First-principles data

TiMo2Mn in F-43m / PBEsol / single-crystal elastic constant C44: 79.20 GPa / VRH Poisson's ratio: 0.317 / v_L (polycrystal): 6.517 km s⁻¹ / polycrystalline transverse sound velocity: 3.376 km s⁻¹ / Θ_D (elastic): 466.7 K
W4Ti3 in R3m / MACE-MPA-0 (machine-learned potential) / single-crystal elastic constant C44: 71.65 GPa / VRH Poisson's ratio: 0.341 / v_L (polycrystal): 4.723 km s⁻¹ / polycrystalline transverse sound velocity: 2.320 km s⁻¹ / Θ_D (elastic): 306.9 K